r²SCAN gives NpUN4 in R-3m, rhombohedral a site moments (U) of 0.06 μB and a site moments (Np) of 1.32 μB.